Q: What does rev-vdW-DF2 give for Ru(dmbd) adsorbed on Ru(0001) (dmbd: 2,3-dimethylbutadiene)?
A: The minimum Ru-Ru bond length between adsorbate and surface is 2.35 Å, the longest ruthenium-carbon bond length in the adsorbate is 2.23 Å and the largest C-C bond length inside the adsorbate is 1.51 Å.